DFT results

| Formula | Symmetry | System | Theory | Result |
|---|---|---|---|---|
| MgHf2O5 | Cmc21 | - | DFT-HSE06 | calculated width of the largest electronic gap close to E_F 6.391 eV; calculated E_gap (HOMO-LUMO) 6.391 eV |
| In3Ga3P2As4 | P3m1 | Cd substituting for In (next to 4 P), 1 in 9 | DFT-r2SCAN | calculated width of the largest electronic gap close to E_F 0.484 eV; calculated E_gap (HOMO-LUMO) 0.000 eV |
| AgCu2PS4 | Pmn21 | Mn_{Cu}, on 1 of 8 sublattice sites | DFT-HSE06 | calculated width of the largest electronic gap close to E_F 1.099 eV; calculated E_gap (HOMO-LUMO) 1.099 eV; total magnetization of the cell 4 μ_B; max. atomic spin moment m_s 4.246 μ_B |
| Li10C19PO20 | Cm | - | MN15 | calculated width of the largest electronic gap close to E_F 3.517 eV; calculated E_gap (HOMO-LUMO) 3.517 eV; max. atomic spin moment m_s 0.224 μ_B |
| Cs3RhF6 | R-3 | Rb_{Cs} (site 1 of 2), on 1 of 9 sublattice sites | M05-2X | calculated width of the largest electronic gap close to E_F 9.045 eV; calculated E_gap (HOMO-LUMO) 9.045 eV |
| SrSn2Te3 | Pmc21 | V_{Sn}^0 (6-fold site), 24 atoms/cell | DFT-PBEsol | calculated width of the largest electronic gap close to E_F 0.566 eV; calculated E_gap (HOMO-LUMO) 0.000 eV |
| ZnGa2SnN4 | Pmm2 | V_{N}^0 (next to 2 Ga and 2 Zn), 32 atoms/cell | DFT-HSE06 | calculated width of the largest electronic gap close to E_F 2.022 eV; calculated E_gap (HOMO-LUMO) 0.000 eV |
| Na2HOBr | P21/m | V_{Na}^0 (4-fold site), 30 atoms/cell | DD-RSH-CAM | calculated width of the largest electronic gap close to E_F 4.158 eV; calculated E_gap (HOMO-LUMO) 2.270 eV; max. atomic spin moment m_s 0.389 μ_B |